compound  symmetry  functional  principal EFG component Vzz at the As site [×10²¹ V/m²]  EFG asymmetry parameter η at the As site  As quadrupolar coupling magnitude [MHz]  highest pure quadrupole resonance frequency of arsenic [MHz]  principal EFG component Vzz at the O site [×10²¹ V/m²]  EFG asymmetry parameter η at the O site
YCuAsO  P4/nmm  r2SCAN  -6.66  0.00  50.0  25.0  1.31  0.00